DFT results

Task: estimate the RPBE result for strontium manganite (SrMnO3) (I4/mcm).
Answer: total magnetic moment per atom 0.00 μB per atom